Relaxed structures from a DFT study of the As vacancy at the Ga core of the Frank partial of vacancy type in GaAs (F-43m)

They can include metastable forms and reference structures, such as a clean host or a free molecule. Learned potentials proposed many of the starting structures, and made any amorphous part.

The defect in the dipole's cell (As307Ga308, charge -3), relaxed in r2SCAN:
615
Lattice="21.3215 -21.2769 -1.8854 20.0624 21.2769 1.9412 0 0 16.0337" pbc="T T T"
As 23.968 -11.875 0.049
Ga 26.288 -11.023 0.027
As 26.288 -8.567 0.032
Ga 21.701 -7.755 0.05
Ga 28.529 -7.547 -0.002
As 33.046 -7.428 -0.001
Ga 7.862 -6.657 0.043
As 21.716 -5.31 0.048
As 28.467 -5.123 0.046
Ga 24.024 -4.528 0.031
As 7.913 -4.184 0.031
Ga 30.632 -3.957 -0.04
As 35.299 -3.716 0.025
Ga 10.274 -3.628 -0.033
Ga 3.354 -2.969 0.03
As 24.194 -2.101 0.032
Ga 26.531 -1.252 0.012
As 3.504 -0.482 0.042
As 19.111 -18.354 0.093
Ga 21.491 -17.589 0.095
As 21.583 -15.125 0.072
Ga 23.938 -14.338 0.059
Ga 16.938 -14.115 0.077
As 16.997 -11.647 0.07
Ga 19.342 -10.956 0.064
Ga 12.423 -10.422 0.078
As 19.376 -8.505 0.061
As 12.439 -7.964 0.089
Ga 14.806 -7.402 0.058
Ga 35.251 -6.237 0.051
As 14.839 -4.969 0.059
Ga 17.186 -4.338 0.063
Ga 37.638 -2.871 0.072
As 17.241 -1.919 0.084
Ga 19.562 -1.189 0.06
Ga 12.697 -0.601 0.091
As 37.736 -0.368 0.053
Ga 14.955 2.113 0.213
As 12.598 1.732 0.863
Ga 9.474 7.593 1.787
Ga 31.807 0.953 1.871
As 7.363 6.189 1.938
As 14.093 7.657 1.923
As 9.535 10.047 1.871
As 16.307 11.022 1.949
Ga 11.688 11.38 1.919
Ga 27.46 -14.281 2.033
As 27.475 -11.781 2.037
Ga 29.686 -10.592 2.005
As 29.757 -8.134 2.018
Ga 25.14 -7.769 2.041
Ga 31.903 -6.747 2.02
As 4.509 -3.85 2.032
Ga 6.894 -3.177 2.033
Ga 34.058 -2.931 2.017
As 20.694 -2.028 2.048
Ga 23.018 -1.277 2.02
As 7.176 -0.66 2.022
As 34.068 -0.306 2.029
Ga 4.816 0.311 2.021
As 23.007 1.155 2.038
Ga 25.337 1.899 2.021
As 4.971 2.814 2.01
As 32.157 3.445 2.014
Ga 7.376 3.613 2.016
Ga 34.532 4.009 2.025
As 25.323 4.317 2.021
As 18.541 4.512 2.041
Ga 27.682 4.856 2.001
Ga 20.835 5.283 2.022
As 34.648 6.502 2.015
As 27.732 7.306 2.002
As 20.85 7.725 1.992
Ga 30.102 7.838 2.011
Ga 23.168 8.455 1.995
Ga 16.34 8.582 1.963
As 30.119 10.3 2.002
As 23.19 10.902 1.982
Ga 25.531 11.576 1.989
Ga 18.613 11.858 1.965
As 25.563 14.029 1.978
As 18.637 14.313 1.954
Ga 20.975 15.091 1.967
As 21.05 17.552 1.958
As 22.684 -18.416 2.103
Ga 17.929 -17.509 2.094
As 25.12 -15.15 2.066
As 18.058 -15.027 2.081
Ga 20.416 -14.289 2.077
As 20.472 -11.826 2.067
As 13.538 -11.356 2.071
Ga 22.808 -11.052 2.055
Ga 15.889 -10.733 2.073
As 22.83 -8.597 2.054
As 15.914 -8.28 2.073
As 8.954 -7.585 2.056
Ga 18.261 -7.633 2.065
Ga 11.302 -6.979 2.063
As 25.12 -5.327 2.052
As 18.287 -5.196 2.066
As 11.317 -4.493 2.067
Ga 20.605 -4.463 2.051
Ga 27.371 -4.38 2.078
As 31.853 -4.223 2.059
Ga 13.725 -4.124 2.063
As 27.642 -1.974 2.123
As 13.695 -1.728 2.07
Ga 16.073 -1.084 2.071
Ga 38.961 0.438 2.051
As 16.256 1.308 2.087
Ga 18.529 2.081 2.054
Ga 13.996 5.264 2.126
As 11.57 4.75 2.536
As 12.743 1.494 3.381
As 10.85 6.89 3.66
Ga 29.525 -1.693 3.839
Ga 12.9 8.285 3.908
As 12.893 10.713 3.923
As 15.147 14.249 3.935
Ga 26.276 -11.036 4.044
As 26.282 -8.581 4.046
As 12.439 -7.954 4.044
Ga 28.521 -7.579 4.027
As 33.069 -7.455 4.032
As 35.283 -3.74 4.034
Ga 3.361 -2.974 4.031
Ga 19.546 -1.18 4.035
As 3.511 -0.487 4.001
Ga 1.17 0.385 3.997
As 30.553 0.487 3.984
Ga 35.35 0.485 4.017
Ga 21.872 1.995 4.038
Ga 15.043 2.105 4.023
As 8.556 2.611 4.044
As 35.617 3.026 4.031
Ga 3.749 3.649 3.995
As 21.923 4.433 4.032
Ga 31.124 4.431 4.031
Ga 24.238 5.159 4.033
Ga 17.437 5.336 4.044
As 31.203 6.902 4.019
Ga 33.564 7.455 4.02
As 24.276 7.594 3.999
As 17.442 7.77 3.986
Ga 26.621 8.232 3.984
Ga 19.741 8.571 3.997
As 26.643 10.675 3.986
As 19.752 11.02 3.975
Ga 29.013 11.228 4.002
Ga 15.131 11.776 3.953
Ga 22.079 11.778 3.984
As 22.123 14.237 3.973
Ga 24.475 14.95 3.983
Ga 17.465 15.119 3.959
As 17.525 17.586 3.955
Ga 19.881 18.385 3.964
As 19.983 20.864 3.952
As 19.108 -18.359 4.101
Ga 21.49 -17.595 4.106
As 21.579 -15.13 4.084
Ga 23.934 -14.346 4.074
Ga 16.932 -14.128 4.082
As 23.96 -11.883 4.062
As 16.99 -11.66 4.075
Ga 19.336 -10.965 4.072
Ga 12.428 -10.412 4.06
As 19.366 -8.516 4.069
Ga 21.689 -7.768 4.06
Ga 14.802 -7.385 4.082
Ga 7.856 -6.653 4.06
Ga 35.277 -6.262 4.052
As 21.685 -5.327 4.062
As 28.504 -5.191 4.052
As 14.826 -4.946 4.089
Ga 23.984 -4.551 4.055
Ga 17.177 -4.335 4.069
As 7.899 -4.177 4.062
Ga 30.547 -3.846 4.072
Ga 37.639 -2.866 4.059
As 24.037 -2.122 4.072
As 17.23 -1.915 4.054
Ga 26.316 -1.3 4.055
Ga 12.702 -0.791 4.129
As 37.717 -0.367 4.052
Ga 8.248 0.108 4.147
As 26.383 1.097 4.06
As 19.563 1.252 4.084
As 28.735 4.066 4.052
As 15.172 4.499 4.085
Ga 10.265 -3.653 4.174
Ga 11.031 3.093 4.249
As 10.348 -1.233 4.813
Ga 28.615 1.758 4.796
Ga 9.558 7.345 5.783
As 9.597 9.888 5.823
As 7.35 6.149 5.899
As 13.997 7.517 5.939
Ga 11.689 11.329 5.92
Ga 27.495 -14.309 6.047
As 27.491 -11.806 6.035
Ga 29.723 -10.663 5.957
As 29.779 -8.194 6.002
Ga 25.145 -7.761 6.05
Ga 31.901 -6.773 6.04
Ga 27.404 -4.369 6.047
As 31.897 -4.271 6.039
As 4.478 -3.868 6.042
Ga 34.083 -2.967 6.049
Ga 22.9 -1.274 6.047
As 34.131 -0.357 6.043
Ga 4.67 0.332 6.03
Ga 31.906 0.811 6.021
As 22.933 1.155 6.049
Ga 25.225 1.885 6.042
As 4.955 2.816 5.998
As 32.148 3.368 6.029
Ga 7.378 3.602 6.017
Ga 34.516 3.987 6.033
As 25.339 4.317 6.031
Ga 27.676 5.016 6.031
Ga 20.82 5.272 6.04
As 34.64 6.483 6.026
As 27.711 7.42 6.016
As 20.862 7.717 5.999
Ga 30.106 7.849 6.017
Ga 16.255 8.509 5.981
Ga 23.178 8.455 6.004
As 30.126 10.309 6.009
As 23.192 10.9 5.99
As 16.286 10.971 5.961
Ga 25.537 11.556 5.997
Ga 18.596 11.829 5.978
As 25.563 14.015 5.99
As 18.632 14.291 5.965
Ga 20.972 15.079 5.974
As 21.057 17.543 5.966
As 22.694 -18.416 6.113
Ga 17.928 -17.509 6.101
As 25.138 -15.154 6.075
As 18.054 -15.026 6.089
Ga 20.412 -14.289 6.086
As 20.471 -11.825 6.076
As 13.525 -11.339 6.077
Ga 22.806 -11.049 6.066
Ga 15.884 -10.75 6.078
As 22.833 -8.594 6.062
As 15.908 -8.303 6.075
As 8.968 -7.594 6.061
Ga 18.251 -7.643 6.073
Ga 11.351 -7.107 6.076
As 25.139 -5.316 6.051
As 18.264 -5.209 6.073
As 11.403 -4.677 6.082
Ga 20.575 -4.473 6.06
Ga 13.738 -4.022 6.097
Ga 6.839 -3.178 6.064
As 20.599 -2.039 6.061
As 27.716 -1.951 6.054
As 13.847 -1.576 6.136
Ga 16.195 -1.041 6.079
As 6.927 -0.645 6.083
Ga 38.96 0.433 6.057
As 16.055 1.363 6.131
Ga 18.394 2.096 6.076
As 18.513 4.523 6.069
Ga 13.904 5.071 6.076
As 12.109 3.431 6.387
As 10.381 -1.197 7.341
Ga 28.605 1.764 7.274
As 10.703 6.87 7.84
Ga 12.834 8.207 7.934
As 12.874 10.665 7.932
As 15.144 14.237 7.95
Ga 26.289 -11.04 8.044
As 26.291 -8.587 8.045
Ga 28.546 -7.617 8.025
As 28.516 -5.219 8.021
Ga 23.974 -4.549 8.042
As 7.915 -4.185 8.049
Ga 30.555 -3.864 8.016
Ga 10.276 -3.628 7.984
Ga 3.36 -2.97 8.044
As 24.02 -2.12 8.029
Ga 26.303 -1.303 8.02
Ga 8.335 0.205 7.962
Ga 1.166 0.386 8.034
As 26.379 1.096 8.026
As 8.588 2.82 8.044
As 35.616 3.022 8.039
Ga 3.768 3.647 8.004
As 28.731 4.069 8.018
As 21.926 4.434 8.043
Ga 31.122 4.429 8.023
Ga 24.237 5.164 8.022
As 31.202 6.899 8.02
Ga 33.559 7.466 8.023
As 24.273 7.598 8.017
As 17.45 7.769 7.985
Ga 26.617 8.236 8.04
Ga 19.748 8.565 7.995
As 26.64 10.676 8.016
As 19.753 11.013 7.984
Ga 29.009 11.223 8.012
Ga 15.114 11.754 7.957
Ga 22.078 11.771 7.993
As 22.114 14.227 7.983
Ga 24.463 14.936 7.99
Ga 17.464 15.115 7.963
As 17.513 17.587 7.952
Ga 19.882 18.388 7.964
As 20.003 20.867 7.956
As 19.109 -18.355 8.106
Ga 21.49 -17.591 8.109
As 21.582 -15.127 8.088
Ga 23.938 -14.343 8.076
Ga 16.936 -14.121 8.094
As 23.967 -11.882 8.065
As 16.991 -11.654 8.086
Ga 19.336 -10.963 8.08
Ga 12.421 -10.426 8.095
As 19.364 -8.515 8.076
As 12.435 -7.968 8.106
Ga 21.686 -7.767 8.065
As 33.072 -7.459 8.053
Ga 14.802 -7.406 8.075
Ga 7.864 -6.657 8.061
Ga 35.278 -6.268 8.071
As 21.678 -5.326 8.06
As 14.832 -4.973 8.076
Ga 17.176 -4.34 8.082
As 35.291 -3.746 8.067
Ga 37.644 -2.869 8.07
As 17.215 -1.92 8.104
Ga 29.483 -1.721 8.118
Ga 19.525 -1.184 8.084
Ga 12.702 -0.603 8.109
As 3.505 -0.483 8.057
As 37.719 -0.37 8.064
As 30.538 0.457 8.05
Ga 35.354 0.484 8.064
As 19.564 1.248 8.054
Ga 21.87 1.999 8.06
As 15.114 4.516 8.122
Ga 17.395 5.338 8.081
Ga 14.958 2.111 8.235
Ga 10.733 4.369 8.159
As 12.6 1.729 8.884
Ga 9.477 7.575 9.806
As 14.089 7.661 9.947
As 9.535 10.028 9.894
Ga 11.691 11.34 9.931
Ga 29.692 -10.609 10.035
As 29.768 -8.158 10.049
Ga 25.143 -7.768 10.049
As 25.122 -5.324 10.034
Ga 27.381 -4.383 9.999
As 31.891 -4.274 9.989
As 4.509 -3.85 10.049
As 27.653 -1.964 9.971
Ga 22.954 -1.267 10.048
As 7.177 -0.661 10.039
Ga 4.816 0.31 10.037
As 4.971 2.812 10.026
As 32.155 3.437 10.047
Ga 7.376 3.608 10.033
Ga 34.533 4.007 10.04
As 25.31 4.325 10.043
Ga 20.835 5.283 10.049
As 7.362 6.183 9.955
As 34.644 6.498 10.029
As 27.728 7.316 10.03
As 20.851 7.724 10.014
Ga 30.104 7.829 10.029
Ga 23.168 8.455 10.02
Ga 16.339 8.58 9.982
As 30.118 10.293 10.017
As 23.191 10.902 10.003
As 16.306 11.021 9.971
Ga 25.533 11.573 10.012
Ga 18.613 11.853 9.983
As 25.564 14.027 9.998
As 18.637 14.308 9.975
Ga 20.976 15.088 9.984
As 21.057 17.549 9.971
As 22.681 -18.417 10.119
Ga 17.937 -17.5 10.11
As 25.119 -15.153 10.083
As 18.062 -15.021 10.098
Ga 20.419 -14.286 10.094
Ga 27.461 -14.285 10.052
As 20.474 -11.824 10.083
As 27.476 -11.788 10.056
As 13.538 -11.357 10.088
Ga 22.81 -11.051 10.071
Ga 15.889 -10.734 10.09
As 22.832 -8.597 10.064
As 15.911 -8.282 10.09
As 8.954 -7.587 10.072
Ga 18.257 -7.636 10.082
Ga 11.302 -6.981 10.081
Ga 31.917 -6.769 10.075
As 18.278 -5.199 10.085
As 11.317 -4.494 10.086
Ga 20.593 -4.466 10.073
Ga 13.725 -4.125 10.084
Ga 6.894 -3.177 10.05
Ga 34.071 -2.961 10.082
As 20.65 -2.03 10.071
As 13.696 -1.729 10.094
Ga 16.073 -1.085 10.103
As 34.088 -0.324 10.066
Ga 38.958 0.438 10.068
Ga 31.872 0.94 10.075
As 22.997 1.162 10.06
As 16.256 1.307 10.112
Ga 25.327 1.912 10.057
Ga 18.528 2.08 10.083
As 18.542 4.511 10.064
Ga 27.664 4.871 10.057
Ga 13.996 5.266 10.147
As 11.571 4.75 10.555
As 12.743 1.493 11.403
As 10.849 6.889 11.686
Ga 12.891 8.297 11.93
Ga 28.512 -7.57 12.044
As 28.474 -5.184 11.998
Ga 30.562 -3.929 11.985
Ga 3.355 -2.973 12.045
As 24.072 -2.119 12.032
As 3.509 -0.486 12.016
Ga 1.167 0.385 12.012
Ga 15.041 2.108 12.046
As 35.626 3.049 12.046
Ga 3.747 3.647 12.012
As 31.206 6.901 12.038
Ga 33.566 7.455 12.04
As 24.279 7.592 12.023
As 17.44 7.772 12.006
Ga 26.626 8.224 12.021
Ga 19.74 8.572 12.018
As 12.879 10.729 11.959
As 26.645 10.669 12.011
As 19.75 11.021 11.995
Ga 29.014 11.226 12.018
Ga 15.125 11.778 11.973
Ga 22.077 11.778 12.004
As 22.122 14.237 11.992
As 15.136 14.251 11.978
Ga 24.474 14.95 12.001
Ga 17.458 15.119 11.976
As 17.526 17.587 11.956
Ga 19.882 18.384 11.967
As 19.981 20.864 11.962
As 19.109 -18.354 12.119
Ga 21.489 -17.594 12.123
As 21.58 -15.129 12.101
Ga 23.934 -14.346 12.091
Ga 16.939 -14.119 12.1
As 23.958 -11.883 12.078
As 16.996 -11.652 12.092
Ga 19.341 -10.959 12.088
Ga 26.273 -11.035 12.06
Ga 12.429 -10.412 12.077
As 26.277 -8.582 12.054
As 19.372 -8.51 12.084
As 12.44 -7.954 12.062
Ga 21.696 -7.763 12.072
Ga 14.804 -7.384 12.1
As 33.019 -7.402 12.138
Ga 7.855 -6.654 12.076
Ga 35.243 -6.236 12.088
As 21.701 -5.322 12.071
As 14.83 -4.945 12.11
Ga 24.005 -4.547 12.052
Ga 17.181 -4.335 12.093
As 7.898 -4.177 12.08
As 35.306 -3.714 12.092
Ga 37.643 -2.868 12.062
As 17.239 -1.915 12.086
Ga 26.362 -1.3 12.055
Ga 19.558 -1.182 12.08
As 37.729 -0.365 12.066
As 30.622 0.444 12.119
Ga 35.378 0.519 12.061
As 26.431 1.096 12.058
As 19.571 1.25 12.111
Ga 21.882 1.99 12.073
As 8.554 2.611 12.063
As 28.75 4.036 12.075
As 21.925 4.429 12.058
Ga 31.133 4.431 12.076
As 15.171 4.501 12.107
Ga 24.241 5.156 12.066
Ga 17.436 5.338 12.065
Ga 10.264 -3.653 12.192
Ga 29.595 -1.753 12.227
Ga 12.701 -0.792 12.151
Ga 8.247 0.108 12.164
Ga 11.029 3.092 12.266
As 10.347 -1.233 12.832
Ga 28.665 1.732 12.868
Ga 9.555 7.361 13.811
As 7.35 6.153 13.92
As 9.596 9.906 13.862
Ga 29.702 -10.618 13.984
As 29.777 -8.15 14.026
Ga 27.409 -4.373 14.017
Ga 31.854 -3.97 13.984
As 27.705 -1.973 13.972
Ga 4.667 0.333 14.047
As 4.953 2.817 14.016
Ga 7.376 3.606 14.035
As 25.358 4.299 14.05
As 34.649 6.495 14.045
As 27.722 7.381 14.042
As 13.993 7.528 13.959
As 20.862 7.716 14.017
Ga 30.106 7.853 14.034
Ga 16.251 8.516 13.999
Ga 23.178 8.454 14.024
As 30.126 10.312 14.025
As 23.191 10.9 14.009
As 16.28 10.977 13.982
Ga 11.676 11.385 13.96
Ga 25.536 11.557 14.016
Ga 18.59 11.835 13.994
As 25.562 14.016 14.008
As 18.626 14.297 13.983
Ga 20.967 15.083 13.99
As 21.048 17.547 13.979
As 22.692 -18.415 14.131
Ga 17.935 -17.499 14.122
As 25.136 -15.152 14.092
As 18.061 -15.018 14.108
Ga 20.416 -14.284 14.103
Ga 27.492 -14.3 14.066
As 20.474 -11.821 14.093
As 27.487 -11.798 14.054
As 13.532 -11.331 14.095
Ga 22.807 -11.046 14.082
Ga 15.891 -10.741 14.096
As 22.833 -8.592 14.077
As 15.918 -8.295 14.092
Ga 25.143 -7.761 14.06
As 8.968 -7.593 14.078
Ga 18.263 -7.636 14.09
Ga 11.351 -7.107 14.093
Ga 31.776 -6.514 14.107
As 25.146 -5.32 14.055
As 18.286 -5.201 14.092
As 11.404 -4.676 14.099
Ga 20.604 -4.469 14.08
Ga 13.739 -4.021 14.116
As 4.472 -3.865 14.058
Ga 6.835 -3.177 14.081
Ga 34.016 -2.879 14.071
As 20.676 -2.036 14.086
Ga 23.009 -1.289 14.077
Ga 16.198 -1.041 14.104
As 6.925 -0.644 14.1
As 34.194 -0.293 14.07
Ga 38.966 0.436 14.076
As 22.976 1.143 14.069
As 16.058 1.362 14.15
Ga 25.277 1.862 14.058
Ga 18.397 2.096 14.096
As 32.164 3.385 14.07
Ga 34.523 4 14.059
As 18.513 4.523 14.088
Ga 27.706 4.963 14.072
Ga 13.898 5.081 14.092
Ga 20.82 5.272 14.061
As 13.849 -1.576 14.157
Ga 31.943 0.821 14.189
As 12.107 3.435 14.403
As 10.377 -1.196 15.358
Ga 28.792 1.607 15.359
As 10.704 6.875 15.862
As 30.568 0.026 16.041
Ga 8.333 0.207 15.979
As 26.466 1.129 16.047
Ga 3.766 3.649 16.022
As 28.779 3.98 16.039
Ga 31.141 4.464 16.041
Ga 24.246 5.151 16.035
As 31.206 6.924 16.039
Ga 33.566 7.475 16.042
As 24.278 7.589 16.032
As 17.449 7.772 15.999
Ga 12.831 8.223 15.953
Ga 19.746 8.57 16.009
As 12.866 10.68 15.956
As 26.641 10.671 16.03
As 19.75 11.018 15.999
Ga 29.009 11.224 16.028
Ga 15.105 11.769 15.976
Ga 22.075 11.775 16.008
As 15.133 14.249 15.972
As 22.112 14.231 15.998
Ga 24.46 14.94 16.005
Ga 17.452 15.124 15.982
As 17.507 17.595 15.973
Ga 19.874 18.387 15.982
As 20.006 20.867 15.972
Ga 1.165 0.386 16.052
Ga 35.385 0.506 16.084
As 19.578 1.244 16.066
Ga 21.887 1.988 16.067
As 8.587 2.822 16.062
As 35.63 3.04 16.065
As 21.933 4.427 16.057
As 15.112 4.517 16.134
Ga 17.391 5.341 16.095
Ga 26.623 8.229 16.05
Ga 10.73 4.373 16.175
